At the HSE06-D3(BJ)//r2SCAN+rVV10 level, the reaction Al(NH2)3* → Al vacancy + Al(NH2)3(g) at a top Al atom (originally bonded to 6 F) on six-coordinate site of α-AlF3(01-12) (cell area 1.92 nm²) (remark: not checked against measurements) shows an energy to desorb the etch product of 6.55 eV.